| Crystal | Space group | System | Method | Remark | Highest zone-center phonon [cm⁻¹] |
|---|---|---|---|---|---|
| RuPSe | No. 14 | under biaxial strain of +1.5% in the (001) plane | r2SCAN | without LO-TO splitting | 365 |
| Ga2Se2S | No. 8 | under biaxial strain of -4.5% in the (100) plane | PET-OMAD-S+D3(BJ) (machine-learned potential) | without LO-TO splitting | 365 |